Computed values

wurtzite CdTe was studied in r2SCAN+rVV10, where its net spin moment equals 0.00 μB/atom.